Compound; Method; Energy relative to the starting structure [eV]
HfO2: the (−111) surface of monoclinic HfO2 with 1 N, 1 O and 2 H added, structure ddb501; PBEsol; -0.18
Si: silicon with 1 F, 1 Sb and 1 Si added, structure b5661e; PBEsol; -0.04
MoS2: monolayer MoS2 with 2 O and 1 H added, and 1 Mo removed, structure 965eb0; PBEsol; -4.37